Formula; Symmetry; Functional; Excess enthalpy over a mechanical mixture of F-43m ZnTe and F-43m HgTe [meV/atom]
Hg3ZnTe4; P-43m, cubic; DFT-PBE; 8.700